Simulation summary

1. TaAs2 (tantalum diarsenide) (C2/m, no. 12), +1.6% biaxial strain in the (010) plane, other dimensions held: HSEsol computed band gap 0.0 eV